crystal; space group; case; theory; remark; result
Cu6In2BiSb; P-6m2, #187; -; optPBE-vdW; -; density of states within about 0.2 eV of the Fermi energy 0.442 states/eV per atom
BaSc4Ga5; P4/mmm; -; WC+SOC; doubtful; density of states within about 0.2 eV of the Fermi energy 0.566 states/eV per atom
Ba3Mg3In2Ga; P-62m; -; HSE06; -; density of states within about 0.2 eV of the Fermi energy 0.782 states/eV per atom
PuCoC2; Amm2, #38; -; LDA; -; "density of states within about 0.2 eV of the Fermi energy 1.843 states/eV per atom; average Fermi velocity 0.815 10⁵ m/s; DOS spin polarization near EF 85.52 %; max. atomic spin moment ms 4.671 μ_B"
Li3In; I4/mmm; -; PBEsol; -; "density of states within about 0.2 eV of the Fermi energy 0.395 states/eV per atom; average Fermi velocity 8.479 10⁵ m/s; polycrystalline shear modulus in the Voigt-Reuss-Hill approximation 15.64 GPa; E_Hill 39.17 GPa; Poisson's ratio νH in the Hill approximation 0.252; isotropic aggregate VP 3.858 km/s"
MgYRh2Ga2; P-3m1; -; HSE06; -; "density of states within about 0.2 eV of the Fermi energy 0.242 states/eV per atom; polycrystalline shear modulus in the Voigt-Reuss-Hill approximation 55.38 GPa; E_Hill 141.7 GPa; second-order elastic constant C11 216.8 GPa; second-order elastic constant C12 85.41 GPa; second-order elastic constant C13 63.51 GPa"
W2NbS2Se2Te2; P3m1; -; PBEsol+SOC; -; density of states within about 0.2 eV of the Fermi energy 0.479 states/eV per atom
Ca2Au4GaGe3; P-4m2, #115; -0.5% uniaxial strain along [001]; PBEsol; -; "density of states within about 0.2 eV of the Fermi energy 0.408 states/eV per atom; E_strain 0.176 meV/atom; σ_uniaxial (tensile > 0) -0.419 GPa"
MnFeCo3PtNi2; P2/m, #10; +1.2% biaxial strain in the (001) plane; HSE12; -; "density of states within about 0.2 eV of the Fermi energy 0.231 states/eV per atom; DOS spin polarization near EF -36.29 %; max. atomic spin moment ms 4.029 μ_B"
BaLaPt; P4/nmm, #129; -; r2SCAN; doubtful; density of states within about 0.2 eV of the Fermi energy 1.038 states/eV per atom
W6PtRh; P4/mmm; -1% uniaxial strain along [001]; PBEsol; -; "density of states within about 0.2 eV of the Fermi energy 0.889 states/eV per atom; E_strain 0.844 meV/atom; σ_uniaxial (tensile > 0) -1.680 GPa"
NiZn2In; P63/mmc, #194; on the lattice of NiZn2Al; OFR2; -; density of states within about 0.2 eV of the Fermi energy 0.236 states/eV per atom
ZrIrCo4; F-43m; +1% uniaxial strain along [001]; HISS; -; "density of states within about 0.2 eV of the Fermi energy 0.243 states/eV per atom; DOS spin polarization near EF -50.27 %; max. atomic spin moment ms 2.243 μ_B"
ordered Hf0.5Ti0.5Si0.5Ge0.5; P21/m, #11; +2.4% biaxial strain in the (001) plane; r2SCAN; -; "density of states within about 0.2 eV of the Fermi energy 0.371 states/eV per atom; E_strain 14.41 meV/atom; mean in-plane stress σ∥ (positive = tensile) 5.719 GPa"
FeCo8; I4/mmm, #139; +1.6% uniaxial strain along [100]; rMS-RPBEl; -; "density of states within about 0.2 eV of the Fermi energy 0.692 states/eV per atom; DOS spin polarization near EF -61.22 %; max. atomic spin moment ms 2.699 μ_B"
U3RuRh2Sn3; P-6; +1.5% biaxial strain in the (0001) plane, other dimensions held; r2SCAN; doubtful; "density of states within about 0.2 eV of the Fermi energy 0.902 states/eV per atom; DOS spin polarization near EF 55.79 %; max. atomic spin moment ms 2.175 μ_B; E_strain 7.532 meV/atom; mean in-plane stress σ∥ (positive = tensile) 3.704 GPa"